First-principles data

G0W0@r2SCAN gives YCl3 in C2/m a theoretical smallest vertical QP gap minus fundamental QP gap (G₀W₀ without e–h interaction) of 0.09 eV.